Compound, Case, Functional, Remark, Result
amorphous SiO₂ surface bearing 4.1 OH groups per nm², "reaction O-H* + Ta(NMe2)5 → O-Ta(NMe2)4* + HNMe2 (Ta(NMe2)5 = pentakis(dimethylamido)tantalum) at a full inhibitor layer of acetic acid (bound by AcOH + OH* → C2H3O2* + H2O; 3.4 per nm²), 1.45 nm² periodic slab, gas held at 10 Pa", transition-state theory on rev-vdW-DF2//r2SCAN+rVV10, not checked against measurements; one patch of a glass that a learned potential made; the slab has a lower form; with estimated vibrations, "Ea(from adsorbed state, 250 °C) in the Arrhenius rate law 1.54 eV; log10 of the forward rate constant from the adsorbed state (s⁻¹) at 250 °C -1.8; log10 of the reactive sticking probability at 250 °C -19.7"
amorphous Si3N4 with 4.3 NH2 and 4.3 NH per nm², "reaction Ru(tmm)(CO)3 → Ru(tmm)(CO)2* + CO (Ru(tmm)(CO)3 = tricarbonyl(trimethylenemethane)ruthenium), 1.16 nm² cell, gas at 10 Pa", transition-state theory on optB88-vdW//r2SCAN+rVV10, r2SCAN+rVV10 missed its lab check on sticking probabilities; its edge-sharing tetrahedra may be unusually reactive; one patch of a glass that a learned potential made; the slab has a lower form, "Ea(from adsorbed state, 250 °C) in the Arrhenius rate law 1.46 eV; log10 of the forward rate constant from the adsorbed state (s⁻¹) at 250 °C -1.1; log10(k_−1/s⁻¹) for the reverse step at 250 °C 5.6; log10 of the reactive sticking probability at 250 °C -11.8"